Computed values

HSE06 hybrid DFT run on cubic Y2O3 (Ia-3), Sb on Y's site, charge +1, spin 1/2, on the Y site with 6 O at a mean 2.28 Å, about C3 symmetry, nucleus: Y with 6 O at 2.24 to 2.33 Å, 4.01 Å from the atom with the most spin, mean of 3 alike (remark: this charge is never the stable one; the isotropic part lacks core polarization) finished: ⁸⁹Y HFC principal value (smallest in magnitude) = -1.91 MHz, yttrium-89 principal hyperfine coupling of intermediate magnitude = -1.96 MHz, largest-magnitude principal value of the ⁸⁹Y hyperfine tensor = -2.86 MHz